Calculated properties

langasite-type La₃Zn₃Ge₂SbO₁₄
functional: r²SCAN
calculated E_g: 3.5 eV

GdNpTe₄ (space group Imm2, No. 44)
functional: HSE06
calculated E_g: 0.0 eV

Cs₂TlCaBr₆ (space group Fm3̄m, No. 225)
functional: r²SCAN+rVV10
average volume per atom: 38 A^3/atom

CuHg₂InSe₄ (space group Cm, No. 8), temperature: 300
functional: Boltzmann equation in PET-MAD, on a structure that the potential relaxed and DFT didn't
average lattice thermal conductivity at 300 K from the Boltzmann transport equation with a machine-learned potential: 0.64 W/m·K
κ_L along the highest-κ_L direction (BTE, MLIP, 300 K): 0.79 W/m·K
LTC in the most thermally resistive direction at 300 K from the phonon Boltzmann equation with MLIP force constants: 0.51 W/m·K
ratio of largest to smallest principal lattice thermal conductivity at 300 K from the phonon Boltzmann equation with a machine-learnt potential: 1.55
isotropic average of κ_l at 300 K in the absence of isotopic disorder (MLFF-based Boltzmann transport calculation): 0.64 W/m·K
mean relative phonon linewidth at 300 K (BTE, machine-learning potential): 6.77 %

Y₃InO₆ (space group Ia3̄, No. 206)
functional: r²SCAN
shear modulus of elasticity: 60 GPa
modulus of elasticity in tension: 159 GPa

MgIn₂GeN₄ (space group Pmn2₁, No. 31), temperature: 300, bands: hse06, carriers: holes, doping: 19
functional: strained cells' levels (r²SCAN, without spin-orbit coupling)
hole deformation potential: 2.2 eV

Zr₂TiN₃ (space group Immm, No. 71)
functional: r²SCAN
enthalpy of formation: -1.9 eV per atom

orthorhombic In₂Mo₃O₁₂, gap: HSE06, wavelength: 589, thickness: 500
functional: r²SCAN with independent particles and HSE06's gap, where absorption reaches 1 per μm
remark: by direct transitions alone, 0.07 eV above the indirect gap
absorption onset (α = 1 μm⁻¹): 5.70 eV